Relaxed structures from a DFT study of As on Ga's site next to C on As's site in GaAs (F-43m)

They can include metastable forms, forms that only their symmetry keeps from distorting, and reference structures, such as a clean host or a free molecule. Many lattices were held, and may come from another functional. Learned potentials proposed many of the starting structures, and made any amorphous part.

A supercell with the defect (32 As, 1 C and 31 Ga atoms, net moment 1 μB), relaxed in r2SCAN:
64
Lattice="0 0 -11.3358 11.3362 0 0 0 -11.3362 0" pbc="T T T"
Ga 8.531 -8.531 -11.303
As 1.424 -4.189 -9.994
As 4.188 -1.424 -9.995
As 1.459 -9.892 -9.937
As 7.072 -9.93 -9.923
As 4.245 -7.073 -9.921
As 9.93 -7.073 -9.923
As 7.073 -4.245 -9.92
As 9.893 -1.46 -9.936
Ga 8.491 -11.325 -8.5
Ga 5.663 -8.493 -8.505
Ga 11.326 -8.49 -8.499
Ga 8.494 -5.663 -8.505
Ga 2.819 -5.63 -8.535
Ga 0.017 -2.851 -8.51
Ga 5.63 -2.818 -8.535
Ga 2.851 -0.016 -8.512
As 4.262 -9.931 -7.085
As 9.928 -9.929 -7.086
As 1.429 -7.074 -7.075
As 7.09 -7.089 -7.085
As 9.93 -4.263 -7.083
As 4.244 -4.243 -7.094
As 1.418 -1.418 -7.089
As 7.074 -1.428 -7.076
Ga 2.846 -8.529 -5.652
Ga 8.507 -8.508 -5.666
Ga 5.667 -5.665 -5.681
Ga 2.837 -2.836 -5.658
Ga 8.528 -2.845 -5.651
Ga 0.003 -0.003 -5.656
Ga 0.019 -5.645 -5.625
Ga 5.645 -0.02 -5.625
As 4.262 -7.09 -4.253
As 7.088 -4.257 -4.251
As 1.452 -9.987 -4.213
As 7.103 -9.933 -4.235
As 9.931 -7.102 -4.235
As 1.414 -4.187 -4.195
As 9.988 -1.453 -4.213
As 4.186 -1.413 -4.194
Ga 2.846 -5.65 -2.853
Ga 5.648 -2.843 -2.851
Ga 0.053 -8.525 -2.849
Ga 5.65 -8.535 -2.833
Ga 8.533 -5.648 -2.834
Ga 8.525 -0.055 -2.848
Ga 0.211 -2.63 -2.645
Ga 2.628 -0.21 -2.645
C 1.412 -1.413 -1.47
As 4.191 -9.981 -1.444
As 9.995 -9.996 -1.412
As 1.426 -7.071 -1.427
As 7.101 -7.101 -1.419
As 4.194 -4.194 -1.418
As 9.981 -4.192 -1.444
As 7.071 -1.427 -1.424
Ga 2.622 -2.622 -0.227
As 0.267 -0.267 -0.2
Ga 5.645 -11.332 -0.014
Ga 2.865 -8.485 -0.034
Ga 5.645 -5.644 -0.006
Ga 11.333 -5.645 -0.014
Ga 8.486 -2.867 -0.033

A supercell with the defect (32 As, 1 C and 31 Ga atoms, net moment 1 μB), relaxed in HSE06:
64
Lattice="0 0 -11.3358 11.3362 0 0 0 -11.3362 0" pbc="T T T"
Ga 8.535 -8.535 -11.302
As 1.426 -4.186 -9.996
As 4.186 -1.427 -9.996
As 1.456 -9.896 -9.946
As 7.073 -9.93 -9.923
As 4.247 -7.075 -9.922
As 9.931 -7.074 -9.923
As 7.075 -4.247 -9.922
As 9.896 -1.456 -9.946
Ga 8.493 -11.328 -8.502
Ga 5.665 -8.496 -8.504
Ga 11.329 -8.493 -8.501
Ga 8.496 -5.665 -8.504
Ga 2.821 -5.63 -8.537
Ga 0.016 -2.849 -8.512
Ga 5.63 -2.821 -8.537
Ga 2.85 -0.017 -8.512
As 4.261 -9.931 -7.085
As 9.927 -9.928 -7.089
As 1.429 -7.073 -7.076
As 7.088 -7.088 -7.085
As 9.931 -4.261 -7.085
As 4.244 -4.244 -7.094
As 1.416 -1.417 -7.09
As 7.073 -1.429 -7.077
Ga 2.844 -8.529 -5.652
Ga 8.507 -8.507 -5.668
Ga 5.666 -5.666 -5.676
Ga 2.836 -2.836 -5.659
Ga 8.529 -2.843 -5.652
Ga 0.001 -0.002 -5.657
Ga 0.019 -5.645 -5.624
Ga 5.645 -0.019 -5.624
As 4.26 -7.092 -4.251
As 7.088 -4.256 -4.251
As 1.452 -9.987 -4.213
As 7.105 -9.933 -4.235
As 9.931 -7.103 -4.235
As 1.411 -4.184 -4.193
As 9.988 -1.453 -4.212
As 4.182 -1.41 -4.193
Ga 2.844 -5.649 -2.853
Ga 5.647 -2.842 -2.851
Ga 0.054 -8.525 -2.847
Ga 5.651 -8.536 -2.832
Ga 8.534 -5.649 -2.834
Ga 8.526 -0.055 -2.846
Ga 0.213 -2.623 -2.639
Ga 2.621 -0.212 -2.639
C 1.404 -1.404 -1.461
As 4.192 -9.984 -1.446
As 10.005 -10.004 -1.407
As 1.426 -7.071 -1.426
As 7.103 -7.103 -1.418
As 4.192 -4.192 -1.417
As 9.984 -4.192 -1.446
As 7.07 -1.425 -1.425
Ga 2.616 -2.617 -0.231
As 0.263 -0.262 -0.193
Ga 5.645 -11.334 -0.011
Ga 2.869 -8.486 -0.037
Ga 5.645 -5.645 -0.007
Ga 11.334 -5.646 -0.012
Ga 8.486 -2.869 -0.037

A supercell with the defect (32 As, 1 C and 31 Ga atoms, net moment 1 μB), relaxed in PBEsol:
64
Lattice="0 0 -11.3358 11.3362 0 0 0 -11.3362 0" pbc="T T T"
Ga 8.532 -8.531 -11.301
As 1.429 -4.186 -9.999
As 4.185 -1.43 -9.999
As 1.457 -9.9 -9.945
As 7.073 -9.931 -9.922
As 4.242 -7.076 -9.923
As 9.931 -7.073 -9.922
As 7.076 -4.243 -9.923
As 9.9 -1.458 -9.944
Ga 8.497 -11.328 -8.501
Ga 5.663 -8.495 -8.505
Ga 11.328 -8.496 -8.501
Ga 8.496 -5.663 -8.505
Ga 2.82 -5.63 -8.537
Ga 0.021 -2.852 -8.51
Ga 5.63 -2.821 -8.537
Ga 2.852 -0.021 -8.511
As 4.262 -9.932 -7.086
As 9.929 -9.93 -7.085
As 1.43 -7.074 -7.078
As 7.088 -7.087 -7.086
As 9.932 -4.262 -7.084
As 4.243 -4.244 -7.094
As 1.417 -1.418 -7.087
As 7.074 -1.43 -7.079
Ga 2.845 -8.529 -5.652
Ga 8.506 -8.506 -5.669
Ga 5.666 -5.665 -5.677
Ga 2.837 -2.837 -5.657
Ga 8.529 -2.844 -5.652
Ga 0.003 -0.003 -5.652
Ga 0.023 -5.646 -5.622
Ga 5.646 -0.023 -5.622
As 4.26 -7.091 -4.251
As 7.087 -4.254 -4.251
As 1.458 -9.99 -4.209
As 7.103 -9.932 -4.236
As 9.931 -7.103 -4.237
As 1.409 -4.179 -4.19
As 9.99 -1.458 -4.209
As 4.177 -1.408 -4.191
Ga 2.844 -5.647 -2.854
Ga 5.646 -2.84 -2.852
Ga 0.055 -8.525 -2.849
Ga 5.65 -8.536 -2.833
Ga 8.534 -5.648 -2.836
Ga 8.526 -0.055 -2.848
Ga 0.218 -2.62 -2.632
Ga 2.62 -0.217 -2.632
C 1.405 -1.405 -1.461
As 4.191 -9.988 -1.448
As 9.992 -9.992 -1.413
As 1.425 -7.069 -1.427
As 7.1 -7.1 -1.42
As 4.19 -4.191 -1.417
As 9.987 -4.192 -1.449
As 7.07 -1.424 -1.426
Ga 2.613 -2.615 -0.236
As 0.26 -0.26 -0.191
Ga 5.646 -11.334 -0.009
Ga 2.867 -8.489 -0.041
Ga 5.645 -5.645 -0.005
Ga 11.334 -5.646 -0.011
Ga 8.489 -2.869 -0.04

A supercell with the defect (32 As, 1 C and 31 Ga atoms, net moment 1 μB), relaxed in RPBE:
64
Lattice="0 0 -11.3358 11.3362 0 0 0 -11.3362 0" pbc="T T T"
Ga 8.534 -8.534 -11.301
As 1.433 -4.185 -9.998
As 4.182 -1.434 -9.999
As 1.45 -9.896 -9.948
As 7.072 -9.931 -9.921
As 4.242 -7.076 -9.923
As 9.931 -7.072 -9.921
As 7.076 -4.242 -9.923
As 9.896 -1.451 -9.947
Ga 8.494 -11.327 -8.5
Ga 5.662 -8.494 -8.505
Ga 11.327 -8.494 -8.499
Ga 8.494 -5.662 -8.505
Ga 2.818 -5.63 -8.537
Ga 0.017 -2.849 -8.514
Ga 5.629 -2.818 -8.537
Ga 2.848 -0.017 -8.515
As 4.263 -9.934 -7.086
As 9.93 -9.93 -7.085
As 1.43 -7.074 -7.076
As 7.088 -7.088 -7.086
As 9.933 -4.264 -7.085
As 4.245 -4.245 -7.094
As 1.416 -1.416 -7.089
As 7.074 -1.43 -7.077
Ga 2.846 -8.53 -5.654
Ga 8.507 -8.506 -5.67
Ga 5.667 -5.666 -5.677
Ga 2.836 -2.836 -5.661
Ga 8.53 -2.844 -5.654
Ga 0.003 -0.002 -5.651
Ga 0.022 -5.647 -5.62
Ga 5.648 -0.021 -5.621
As 4.262 -7.093 -4.251
As 7.088 -4.256 -4.25
As 1.461 -9.99 -4.21
As 7.109 -9.933 -4.234
As 9.931 -7.106 -4.234
As 1.407 -4.179 -4.193
As 9.991 -1.461 -4.21
As 4.177 -1.405 -4.193
Ga 2.845 -5.647 -2.857
Ga 5.644 -2.84 -2.855
Ga 0.054 -8.529 -2.845
Ga 5.653 -8.537 -2.831
Ga 8.533 -5.65 -2.834
Ga 8.53 -0.054 -2.845
Ga 0.216 -2.623 -2.634
Ga 2.622 -0.215 -2.634
As 4.192 -9.988 -1.452
As 9.987 -4.193 -1.453
C 1.406 -1.406 -1.459
As 10 -9.999 -1.399
As 1.423 -7.066 -1.429
As 7.103 -7.102 -1.417
As 4.192 -4.192 -1.415
As 7.067 -1.422 -1.427
Ga 2.616 -2.618 -0.236
As 0.261 -0.261 -0.182
Ga 5.643 -11.334 -0.008
Ga 2.867 -8.486 -0.045
Ga 5.645 -5.645 -0.007
Ga 11.333 -5.644 -0.009
Ga 8.487 -2.867 -0.045
